Calculated properties

According to TASK on r2SCAN+rVV10 geometries, a w-Al0.67Sc0.33N(0001) capacitor (W(110) electrodes, shorted, V = 0) (8 cation planes thick, ordered alloy with zigzag chains of the rarer cation, bcc W strained to fit the film, abrupt single-domain model, with 1/3 N removed for each outermost cation at its top interface, polarized away from the top interface) (remark: the same calculation in HSE06 missed its lab check) has an electron SBH at the interface on the tail side of the polarization vector of 1.26 eV, a Schottky barrier for electrons Φ_Bn (P toward the contact) of 1.85 eV, a hole SBH at the interface on the tail side of the polarization vector of 2.71 eV and a hole barrier Φ_h at the interface with positive bound polarization charge of 2.12 eV.
According to HSE06, V_O near the amorphous-Al2O3/ZnO(11-20) interface (0.6 Å into ZnO from interface no. 2, site having 1 Al and 3 Zn atoms as bonding partners) (remark: one site in one model) has a net spin magnetic moment in charge state +2 of 0.00 Bohr magnetons and a smallest Zn-Zn interatomic distance across the vacant site (charge state +2) of 3.53 Å.
According to HSE06-D3(BJ)//r2SCAN+rVV10, the etch step (*N)2SiF2 + HF(g) + HF(g) → (*N)SiF3 + *NH + HF(g) (HF breaking the Si-N back bond, with a second HF as the proton's relay; once the site has reacted with 1 HF; the site also has a dative bond to *NH2) on β-Si3N4(0001) with 6.0 × 10^14 cm⁻² NH2 and 6.0 × 10^14 cm⁻² NH (1.50 nm² slab cell) (remark: not checked against measurements; a proton is already shared or passed in the adsorbed state) has a coadsorption energy of the two molecules before reaction (negative = bound) of -1.56 eV.
According to rev-vdW-DF2//r2SCAN+rVV10, the reaction La* + 3 Cl* + 2 Hacnac(g) → La vacancy + LaCl(acnac)2(g) + 2 HCl(g) (acnac = 4-iminopent-2-en-2-olate) at a top La atom (originally bonded to 8 Cl) on LaCl3(10-10) (1.96 nm² cell) (remark: r2SCAN+rVV10 missed its lab check on which materials etch) has an energy of the overall reaction per atom removed of 4.42 eV.
According to PBEsol, the band of the antisymmetric C-H stretch of CH3 bonded to N (4 modes per cell) at the reacting site after the step SiMe3(NMe2) → SiMe3* + NMe2* on clean Cu(110) surface (1.1 nm² per periodic cell) (remark: not checked against measurements; the product may have lower forms) has an out-of-plane IR intensity per cell of 27 km/mol.
According to r2SCAN on HSE06 geometries, the vacancy-silicon pair (V_Ga–Si_Ga) in gallium phosphide GaP (charge +1, spin 3/2, about Cs symmetry, nucleus: P with 4 Ga at 2.36 to 2.37 Å, 3.79 Å from the atom with the most spin) (remark: the ground state is unsure) has an atomic spin population (Voronoi partitioning) of 0.050 electrons.
According to LAK on r2SCAN geometries, an O atom (bonded to 2 Ga and 1 Zn; to 1 Ga and 2 Zn without the defect; 2.66 Å from the defect) at an O vacancy with one H 4.3 Å away (charge -1; as H on metal; the missing O was bonded to 2 In and 2 Zn; the metals nearest to the vacant site are In at 1.7 Å, Zn at 1.9 Å, Zn at 2.0 Å, Zn at 2.6 Å and Zn at 3.3 Å) in amorphous In-Ga-Zn oxide (In:Ga:Zn = 1:1:2) (remark: such values missed their lab check; a learned potential made the glass; it may ionize in a larger cell; metals trap two of the electrons, and in HSE06 such forms are almost never as stable as charge +1; includes a lasting rearrangement of the glass; the sign means little, as η is near 1) has a ¹⁷O QCC (C_Q) of 4.25 MHz.
At the rev-vdW-DF2 level, Rh(PF3) adsorbed on Si-terminated MnP-type RhSi(011) (axes b < a < c) precovered with 15.2 Si per nm² (1.58 nm² cell) (remark: this method missed its lab check on clean surfaces) shows a formation energy ΔE_f with respect to solid rhodium and gaseous HF, PH3 and H2 of -3.75 eV and an adsorption energy penalty vs. the clean surface (positive = weaker binding) of -1.19 eV.
According to RPBE on rescaled r2SCAN geometries, a single O atom inserted into amorphous Ti47N33O20 (saddle point that sets the percolation threshold energy in one cell, nearby Ti at 2.02, 2.02 and 2.28 Å, not ZPE-corrected) (remark: not checked against measurements; the glass itself settled at a site, which makes this unsure; a cell of the glass isn't fully settled; the settled glass's own saddles weren't calculated, which makes the barrier unsure; a most stable site has a host atom moved to another place, and a lower one may have been missed; one hop may have a higher saddle; exchange with the host's own atoms wasn't searched, and may be easier; for H in metallic glasses such barriers are mostly above the measured ones; a learned potential made the glass) has an activation energy for diffusion Q_d of 2.19 eV.
According to rev-vdW-DF2, the reaction Ir(C2H4)2(Cp)* → Ir(cyclo[CCHCHCHCH])(C2H4)2* + H* on Ir(211) (remark: this method missed its lab check; the barrier may be far too high, as the path may not begin at the reactant's lowest pose; it probably has a faster way to split) has a transition-state level on the energy profile, with the gas-phase reactant as zero of -3.82 eV.
According to HSE06 ΔSCF on r2SCAN+rVV10 geometries, a C atom (bonded to 2 C and O) of intact adsorbed phenol on bare Si(100), with buckled dimers (p(2×2)) (coverage 0.85 per nm²) (remark: not checked against measurements; less sure, as electrons probably drifted into a level that the hole pulls down) has a core-level C 1s binding-energy shift (relative to C bonded to O and 2 C in gaseous phenol) of -1.30 eV.
At the HSE06 level, an O vacancy near the interface of HfO2 on Si(001) (6.5 Å into the amorphous HfO2 from interface 1, the upper (001) face of Si against HfO2, total charge 0, reaction: the O vacancy + H2 → 2 H on its cations) (remark: one path at one site in one model; the H2 is bound to the site; a doubtful saddle; no saddle lies above both ends; not checked against measurements) shows an energy of the transition state relative to the final state of 2.01 eV.